Relaxed structures from a DFT study of Cu on Zn's site in MgZn7Se8 (F-43m)

They can include metastable forms and reference structures, such as a clean host or a free molecule. Learned potentials proposed many of the starting structures, and made any amorphous part.

A periodic cell (CuMg4Se32Zn27, charge -1), relaxed in DD-RSH-CAM:
64
Lattice="0 11.4043 0 -11.4043 0 0 0 0 11.4043" pbc="T T T"
Zn -2.857 8.548 0
Se -4.275 1.42 1.419
Se -9.954 1.451 1.442
Se -7.149 4.255 1.443
Se -1.423 4.274 1.419
Se -9.984 7.128 1.419
Se -7.13 9.98 1.418
Se -1.447 9.958 1.441
Se -4.253 7.153 1.45
Zn -8.552 -0.001 2.851
Zn -5.676 2.872 2.867
Zn -0.001 2.852 2.853
Zn -8.533 5.727 2.867
Zn -2.876 5.67 2.87
Zn -5.735 8.529 2.872
Zn -0.007 8.547 2.852
Zn -2.857 11.398 2.853
Se -7.153 1.451 4.245
Se -9.951 4.249 4.246
Se -1.455 7.152 4.247
Se -4.251 9.949 4.248
Se -1.423 1.421 4.271
Se -4.283 4.279 4.277
Se -7.127 7.121 4.277
Se -9.983 9.982 4.27
Mg -5.697 0.005 5.696
Zn -8.531 2.869 5.728
Zn -2.871 2.873 5.67
Mg -11.399 5.705 5.694
Cu -5.71 5.696 5.699
Zn -8.533 8.534 5.669
Zn -2.877 8.526 5.732
Zn -0.003 11.402 5.702
Se -9.98 1.422 7.123
Se -7.121 4.282 7.117
Se -1.447 4.252 7.145
Se -4.283 7.119 7.122
Se -9.952 7.157 7.148
Se -7.15 9.956 7.144
Se -1.425 9.979 7.126
Se -4.247 1.454 7.15
Zn -5.73 2.873 8.528
Zn -0.001 2.855 8.545
Zn -8.534 5.672 8.525
Zn -2.871 5.726 8.526
Zn -5.677 8.53 8.526
Zn -0.001 8.547 8.549
Zn -8.547 11.401 8.544
Zn -2.858 11.402 8.548
Se -1.448 1.449 9.95
Se -4.248 4.25 9.947
Se -7.155 7.154 9.946
Se -7.126 1.424 9.975
Se -9.979 4.277 9.976
Se -1.424 7.128 9.977
Se -9.953 9.956 9.95
Se -4.277 9.979 9.977
Mg -11.401 0.003 11.397
Zn -8.547 2.856 11.4
Zn -2.856 2.851 11.402
Mg -5.699 5.706 11.395
Zn -0.002 5.699 11.401
Zn -8.552 8.546 11.401
Zn -5.705 11.402 11.401

A periodic cell (CuMg4Se32Zn27, net moment 1 μB), relaxed in DD-RSH-CAM:
64
Lattice="0 11.4043 0 -11.4043 0 0 0 0 11.4043" pbc="T T T"
Zn -8.54 2.865 0.016
Se -4.279 1.43 1.42
Se -9.95 1.454 1.441
Se -1.425 4.272 1.422
Se -9.975 7.127 1.42
Se -7.133 9.98 1.422
Se -1.45 9.956 1.427
Se -7.134 4.271 1.462
Se -4.258 7.147 1.455
Zn -8.551 0.009 2.849
Zn -2.847 -0.001 2.832
Zn -11.395 2.853 2.848
Zn -0.002 8.558 2.832
Zn -5.692 2.855 2.863
Zn -8.551 5.713 2.862
Zn -2.846 5.697 2.852
Zn -5.708 8.559 2.852
Se -1.437 7.154 4.241
Se -4.251 9.967 4.24
Se -1.421 1.423 4.264
Se -7.148 1.452 4.254
Se -9.953 4.255 4.253
Se -4.252 4.274 4.295
Se -7.133 7.152 4.295
Se -9.982 9.984 4.265
Mg -5.695 0.002 5.695
Zn -8.57 2.834 5.708
Zn -2.831 2.829 5.713
Mg -11.401 5.708 5.694
Cu -5.687 5.719 5.693
Zn -8.576 8.573 5.713
Zn -2.849 8.555 5.675
Zn -0.007 11.397 5.701
Se -9.988 1.416 7.136
Se -7.14 4.264 7.117
Se -1.43 4.25 7.145
Se -4.28 7.128 7.086
Se -7.154 9.975 7.144
Se -1.433 9.972 7.122
Se -4.251 1.44 7.154
Se -9.966 7.154 7.154
Zn -5.709 2.846 8.548
Zn -8.559 5.695 8.548
Zn -2.865 5.684 8.524
Zn -5.722 8.541 8.528
Zn -0.002 2.844 8.567
Zn -0.018 8.545 8.558
Zn -8.56 11.402 8.566
Zn -2.86 11.387 8.557
Se -4.257 4.253 9.949
Se -7.13 1.43 9.982
Se -1.456 1.442 9.955
Se -9.976 4.275 9.983
Se -7.153 7.146 9.95
Se -1.447 7.114 9.965
Se -9.964 9.949 9.955
Se -4.291 9.959 9.966
Mg -11.4 0.006 11.397
Zn -2.855 2.849 11.399
Mg -5.695 5.71 11.396
Zn -0.007 5.703 11.4
Zn -8.556 8.55 11.399
Zn -2.864 8.542 11.399
Zn -5.703 11.399 11.4

A periodic cell (CuMg4Se32Zn27, charge +1, net moment 2 μB), relaxed in DD-RSH-CAM:
64
Lattice="0 11.4043 0 -11.4043 0 0 0 0 11.4043" pbc="T T T"
Zn -0.007 5.694 0
Zn -5.708 11.397 0
Se -4.277 1.431 1.429
Se -7.152 4.252 1.435
Se -1.428 4.278 1.428
Se -9.975 7.129 1.426
Se -4.244 7.162 1.438
Se -7.126 9.977 1.427
Se -1.444 9.962 1.447
Se -9.951 1.454 1.456
Zn -5.717 2.85 2.844
Zn -8.559 5.683 2.839
Zn -2.852 5.712 2.839
Zn -5.697 8.55 2.842
Zn -0.004 8.55 2.846
Zn -2.855 11.398 2.848
Zn -0.005 2.846 2.851
Zn -8.555 11.399 2.85
Se -9.949 4.249 4.25
Se -1.45 7.157 4.249
Se -1.433 1.435 4.277
Se -7.153 1.456 4.251
Se -4.293 4.308 4.265
Se -7.107 7.107 4.259
Se -9.971 9.975 4.276
Se -4.249 9.951 4.251
Mg -5.697 0.002 5.695
Zn -8.557 2.846 5.704
Zn -2.867 2.863 5.696
Mg -11.4 5.706 5.694
Cu -5.708 5.692 5.681
Zn -8.543 8.535 5.692
Zn -2.854 8.548 5.701
Zn -0.007 11.397 5.695
Se -9.978 1.424 7.123
Se -4.253 1.463 7.15
Se -7.132 4.275 7.138
Se -1.449 4.26 7.145
Se -4.265 7.13 7.136
Se -9.943 7.152 7.149
Se -7.143 9.95 7.142
Se -1.423 9.982 7.125
Zn -2.856 0 8.543
Zn -0.008 2.845 8.543
Zn -11.403 8.549 8.543
Zn -8.555 11.392 8.542
Zn -5.709 2.845 8.557
Zn -8.563 5.694 8.557
Zn -2.849 5.692 8.555
Zn -5.707 8.548 8.551
Se -1.452 1.453 9.949
Se -7.155 7.155 9.948
Se -9.95 9.953 9.948
Se -7.128 1.419 9.977
Se -9.985 4.275 9.979
Se -4.248 4.251 9.951
Se -1.417 7.132 9.976
Se -4.274 9.987 9.974
Mg -11.4 0.004 11.396
Zn -8.56 2.841 11.397
Zn -2.856 2.845 11.402
Mg -5.699 5.706 11.393
Zn -8.556 8.548 11.4
Zn -2.849 8.555 11.395
